Computed values

- ZrTi3Pd12 (space group P-3m1, #164): optB88-vdW (remark: doubtful: it includes the strain energy of another functional's geometry) TiPd3–ZrPd3 mixing energy (P63/mmc endmembers as reference) 8.117 meV per atom
- Zr3TiPd12 (space group P-3m1, #164): rev-vdW-DF2 (remark: doubtful: it includes the strain energy of another functional's geometry) TiPd3–ZrPd3 mixing energy (P63/mmc endmembers as reference) 6.156 meV per atom